First-principles data

- TiCo2Al2 (I4/mmm): HSE06 (remark: doubtful: it relaxed to a cell whose proportions differ from the given one's by over 8%) near-Fermi-level density of states (DOS, window half-width ≈ 0.4 eV) 0.436 states/eV per atom, spin polarisation of the electronic states near the Fermi level -14.13 %, maximum local spin moment 1.854 Bohr magnetons
- ZnIn4Ga5 (P1), Ge substituting for Ga (site 2 of 5), 1 in 15: HSE06 near-Fermi-level density of states (DOS, window half-width ≈ 0.4 eV) 0.348 states/eV per atom
- Mo₃NbS₄Se₄ (Pmm2), neutral Se-on-Mo antisite defect (site 1 of 3), 24-atom supercell: r2SCAN+D3(BJ) near-Fermi-level density of states (DOS, window half-width ≈ 0.4 eV) 0.442 states/eV per atom
- AlTa₄S₈ (I4̄m2), neutral N interstitial, 26-atom supercell: r2SCAN+SOC near-Fermi-level density of states (DOS, window half-width ≈ 0.4 eV) 0.274 states/eV per atom
- Al₃Au₈La₃ (P1̄), neutral Au-on-Al antisite defect (8-fold site), 28-atom supercell: r2SCAN near-Fermi-level density of states (DOS, window half-width ≈ 0.4 eV) 0.485 states/eV per atom
- Zn₇PdCa₂ (C222), Y substitutional on Ca, 1 in every 6 substituted: HSE06 (remark: doubtful) near-Fermi-level density of states (DOS, window half-width ≈ 0.4 eV) 0.350 states/eV per atom
- Ni₃TiSi₄ (Pmc2₁): LDA near-Fermi-level density of states (DOS, window half-width ≈ 0.4 eV) 0.451 states/eV per atom
- AgBa₂ (P31m): HSE06 near-Fermi-level density of states (DOS, window half-width ≈ 0.4 eV) 0.932 states/eV per atom
- AlCo₂Si₂ (P3̄m1), Ge substitutional on Si, 1 in every 18 substituted: LDA near-Fermi-level density of states (DOS, window half-width ≈ 0.4 eV) 0.334 states/eV per atom
- Hf3Co2Ga4 (P3), neutral Hf-on-Ga antisite (12-fold site), 27-atom cell: LDA near-Fermi-level density of states (DOS, window half-width ≈ 0.4 eV) 0.510 states/eV per atom
- Zn₃Pd₂Sc (P6/mmm), Cd substitutional on Zn, 1 in every 18 substituted: r2SCAN near-Fermi-level density of states (DOS, window half-width ≈ 0.4 eV) 0.514 states/eV per atom
- MoHfBa₂O₆ (Fm3̄m), neutral Ba vacancy, 40-atom supercell: optB88-vdW near-Fermi-level density of states (DOS, window half-width ≈ 0.4 eV) 0.455 states/eV per atom, net magnetic moment of the simulation cell (spin only) 0.001 Bohr magnetons, maximum local spin moment 0.000 Bohr magnetons
- Al₆Cu₂Ni₃Co (P4mm): HSE06 near-Fermi-level density of states (DOS, window half-width ≈ 0.4 eV) 0.225 states/eV per atom, spin polarisation of the electronic states near the Fermi level -6.59 %, maximum local spin moment 1.294 Bohr magnetons
- Al₄Ti₈C₃N (P2/m), neutral Al vacancy (site 2 of 2), 32-atom supercell: SCAN+rVV10 near-Fermi-level density of states (DOS, window half-width ≈ 0.4 eV) 0.490 states/eV per atom
- Ti3Pt (Pm-3n), Cd substituting for Ti, 4.17% Cd: HSE06 near-Fermi-level density of states (DOS, window half-width ≈ 0.4 eV) 0.741 states/eV per atom
- Sn₄InCu₃Sr₂ (C222), Y substitutional on Sr, 1 in every 6 substituted: optB88-vdW near-Fermi-level density of states (DOS, window half-width ≈ 0.4 eV) 0.308 states/eV per atom
- 2H-NbSe₂ (P6₃/mmc), Mo substitutional on Nb, 1 in every 8 substituted: vdW-DF-cx near-Fermi-level density of states (DOS, window half-width ≈ 0.4 eV) 0.683 states/eV per atom
- TlHf₂C (P6₃/mmc), S substitutional on C, 12.5% S doping: HSE06 near-Fermi-level density of states (DOS, window half-width ≈ 0.4 eV) 0.218 states/eV per atom
- SnSi₃C (Cm), neutral Si vacancy (site 4 of 6), 30-atom supercell: TM (remark: doubtful: the cells may differ in a second way, such as a distortion that only some of them made, so their differences needn't come from the stated change) near-Fermi-level density of states (DOS, window half-width ≈ 0.4 eV) 0.160 states/eV per atom
- Sc6CoAg2 (Amm2), neutral Sc vacancy (site 4 of 4), 27-atom cell: r2SCAN near-Fermi-level density of states (DOS, window half-width ≈ 0.4 eV) 1.210 states/eV per atom
- GaAu₂BaSi (P4/nmm), neutral Ga vacancy, 30-atom supercell: r2SCAN near-Fermi-level density of states (DOS, window half-width ≈ 0.4 eV) 0.510 states/eV per atom
- SrFe2P4 (I4/mmm): optB88-vdW near-Fermi-level density of states (DOS, window half-width ≈ 0.4 eV) 0.564 states/eV per atom
- BiCo₂Nb₆Sb (Pm): PBEsol near-Fermi-level density of states (DOS, window half-width ≈ 0.4 eV) 0.809 states/eV per atom, VRH shear modulus G 59.54 GPa, Young's modulus E in the Hill approximation 158.4 GPa, frequency of the highest optical mode at Γ in the computed cell 330.7 cm-1, energy of mixing ΔE_mix (reference states: Nb₃CoBi and Nb₃CoSb, both in space group P21/m) 2.496 meV per atom, ν_VRH 0.330
- FeIrGa (P-62m): SCAN+rVV10 near-Fermi-level density of states (DOS, window half-width ≈ 0.4 eV) 0.467 states/eV per atom, spin polarisation of the electronic states near the Fermi level -23.11 %, maximum local spin moment 3.195 Bohr magnetons
- HfZr6In (P4/mmm), neutral Hf interstitial, 32-atom cell: PBEsol near-Fermi-level density of states (DOS, window half-width ≈ 0.4 eV) 1.117 states/eV per atom
- Ni₂KSe₂ (I4/mmm): MS1 near-Fermi-level density of states (DOS, window half-width ≈ 0.4 eV) 1.041 states/eV per atom
- AgNi₂IrO₆ (R3): vdW-DF2 near-Fermi-level density of states (DOS, window half-width ≈ 0.4 eV) 0.683 states/eV per atom, spin polarisation of the electronic states near the Fermi level 6.59 %, maximum local spin moment 0.990 Bohr magnetons
- Ni6Cu3Sn2Sb (P-3m1): LDA near-Fermi-level density of states (DOS, window half-width ≈ 0.4 eV) 0.545 states/eV per atom
- Al₂GaN₂As (P1), neutral Al-on-As antisite defect (site 2 of 2), 24-atom supercell: HSE12s near-Fermi-level density of states (DOS, window half-width ≈ 0.4 eV) 0.066 states/eV per atom
- PdHfGe (P6₃mc), neutral Hf vacancy, 36-atom supercell: TM near-Fermi-level density of states (DOS, window half-width ≈ 0.4 eV) 0.392 states/eV per atom
- beta-Ti3Au (Pm-3n): LDA near-Fermi-level density of states (DOS, window half-width ≈ 0.4 eV) 1.047 states/eV per atom
- SnAg₈ (I4/mmm): OFR2 near-Fermi-level density of states (DOS, window half-width ≈ 0.4 eV) 0.275 states/eV per atom